First-principles data

revTPSS predicts that the neutral H interstitial (H_{i}) in Hf4CN3 (Pm-3m) (32-atom cell, from the pure elements) (remark: doubtful: it includes the strain energy of another functional's geometry) has a formation energy of 1.7 eV.
HSEsol predicts that a (11-20)-oriented ordered Sn0.25Si0.75 surface (P3m1) (8.0 Å film, hydrogen-capped) has a calculated energy gap of 2.1 eV.
r²SCAN predicts that the (101) surface of RhPb2 (I4/mcm) (8.9 Å film) has an electronic density of states near the Fermi level (within about 0.2 eV) of 0.565 states/eV per atom.
MACE-MPA-0 (machine-learned potential) gives a sheet of Ta3Se4S2 (remark: doubtful: the cell and its end members may not have kept one structure) a mixing energy relative to isostructural TaS2 and TaSe2 sheets of -1.071 meV per atom.
GGA-PBEsol predicts that Al at the Si position (Al_{Si}) in Si4Ge3C (P-43m) (6.25% Al) has a lattice constant a of 5.241 Å, a mean separation between the doped site and its nearest neighbour (NN) of 2.061 Å and a relative change in volume per atom of 0.490 %.
SevenNet-0 (machine-learned potential) gives the (001) surface of GaAl2As3 (Immm) (11.2 Å film) a γ_surf of 0.4 J/m².
GGA-PBEsol predicts that the (11-20) surface of GeSi3 (P3m1) (5.8 Å film, hydrogen-capped) has an ionization potential of 5.1 eV.
PET-OMat-S (machine-learned potential) predicts that the neutral Si vacancy (V_{Si}) in Ge5Si (P-3m1) (36-atom cell, Ge-rich) has a formation energy of 2.5 eV.